Formula  Space group  Case  Functional  Defect acceptor ionization energy E$_A$ − E$_V$ from DD-RSH-CAM [eV]  Distance of the deepest charge transition level from the closer band edge, calculated with DD-RSH-CAM [eV]
chalcopyrite CuAlS$_2$  I$\bar{4}$2d  Be$_{\mathrm{Al}}$  the study of a defect in DD-RSH-CAM (with r2SCAN+rVV10's lattice and size correction)  1.38  1.38